{"formula": "BeS", "sg": "P-3m1, no. 164", "xc": "HSE06+D3(BJ)", "theoretical band gap [eV]": 4.51, "experiment": "BeS (F-43m): band gap 5.5 eV"}
{"formula": "KZn4Sb3", "sg": "P4/mmm, no. 123", "xc": "DFT-PBEsol", "remark": "without LO-TO splitting", "highest zone-center phonon frequency [cm-1]": 187}
{"formula": "Cd2HgS2Se", "sg": "P1, no. 1", "xc": "PET-OMat-S+D3(BJ) (machine-learned potential)", "formation energy [eV/atom]": -0.44}
{"formula": "ZrVI6", "sg": "P-31m, no. 162", "case": "under 4 GPa pressure", "xc": "PBEsol+DMFT", "remark": "not the ground state", "largest lasting moment of a d shell in the paramagnet [μB]": 2.951, "largest instantaneous moment of a d shell [μB]": 3.114}
{"formula": "SrCaSn3O8", "sg": "Cm", "xc": "DFT (LDA)", "remark": "doubtful: it includes the strain energy of another functional's geometry", "formation energy [eV/atom]": -2.52}
{"formula": "V9TiRe2", "sg": "Cmmm, no. 65", "xc": "DFT-r2SCAN", "density of states within about 0.4 eV of the Fermi level [states/eV per atom]": 1.235, "shear modulus (Hill average) [GPa]": 52.36, "Young's modulus (Hill average) [GPa]": 145.4, "highest zone-centre vibration of the computed cell [cm⁻¹]": 298.7, "energy of mixing from V3Re and V3Ti in the P4/mmm structure [meV/atom]": -0.877, "Poisson's ratio (Hill average)": 0.388}
{"formula": "HfZrSe3Te", "sg": "P3m1, no. 156", "xc": "r²SCAN+rVV10", "volume [Å³/atom]": 26.8}
{"formula": "Ta3WNi2", "sg": "Fmm2, no. 42", "xc": "MACE-MPA-0 (machine-learned potential)", "volume [Å³/atom]": 15.2}
{"formula": "SrPdF6", "sg": "R-3m, no. 166", "xc": "DFT-PBEsol", "mean electronic relative permittivity": 3.118, "long-wavelength refractive index (mean over directions)": 1.766, "birefringence (extraordinary less ordinary index)": 0.144}
{"formula": "Mn3CoNi2", "sg": "P4/mmm, no. 123", "xc": "DFT-PBEsol", "density of states within about 0.4 eV of the Fermi level [states/eV per atom]": 0.825, "spin polarisation near the Fermi level [%]": 14.02, "highest zone-centre vibration of the computed cell [cm⁻¹]": 296.9, "largest spin moment on one atom [μB]": 3.441}
{"formula": "LaSc2Ni", "sg": "P4/mmm", "xc": "DFT-PBEsol", "theoretical band gap [eV]": 0.00}
{"formula": "ordered In0.5Al0.5Sb", "sg": "R3m, no. 160", "xc": "DFT-r2SCAN", "volume [Å³/atom]": 32.2}